First-principles data

Task: estimate the vdW-DF-C09 result for hexagonal FeZr6Te2 (space group P-62m, no. 189) (ε_biax = -1.5% in the (0001) plane).
Answer: density of states N(E) averaged over approximately E_F ± 0.2 eV 0.949 states/eV per atom